First-principles data

When cubic Co4FeZr (space group F-43m) is calculated with EAM (force field), the bulk modulus is 194 GPa.

We ran HSE06 on Sn3Pb5O12 (space group P1) (+1% biaxial strain in the (001) plane, other dimensions held) and found that its calculated smallest direct gap is 1.785 eV.

We ran r2SCAN+rVV10+SOC on ZrPtS3Te (space group P3m1) (+0.5% biaxial strain in the (0001) plane) and found that its volume is 23.1 Å³/atom.

We ran OFR2 on rhombohedral LiNaCsSb (space group R3m) and found that its mean electron effective mass is 0.16 m_e.